Computed values

Formula & Case & Theory & Remark & Result \\
\hline
amorphous Si3N4 film surface with NH2 and NH site densities of 4.3 and 4.3 nm⁻², respectively & reaction [C2H3O2]* + Hf(OtBu)4 → OtBu* + [C2H3O2]Hf(OtBu)3 (Hf(OtBu)4 = tetrakis(tert-butoxo)hafnium) at a full inhibitor layer of acetic acid (bound by AcOH + NH2* → C2H3O2* + NH3; 4.3 per nm²), less one molecule per cell,, supercell area of 1.16 nm² & r2SCAN+rVV10 & not checked against measurements; its edge-sharing tetrahedra may be unusually reactive; one patch of a glass that a learned potential made; the slab has a lower form & reaction energy to the adsorbed products, relative to the separated reactants -1.02 eV; reaction energy from the separated reactants to the separated products -0.47 eV \\
amorphous Al2O3 film surface with an areal OH density of 7.2/nm² & reaction [C2H3O2]* + MoCp2H2 → H* + [C2H3O2]MoH(C5H5)2* (MoCp2H2 = bis(cyclopentadienyl)dihydridomolybdenum) at a full inhibitor layer of acetic acid (bound by AcOH + OH* → C2H3O2* + H2O; 5.4 per nm²), less one molecule per cell,, supercell area of 1.11 nm² & optB88-vdW//r2SCAN+rVV10 & not checked against measurements; one patch of a glass that a learned potential made; the reference layer relaxed to a lower form; the slab has a lower form & reaction energy to the adsorbed products, relative to the separated reactants 0.84 eV \\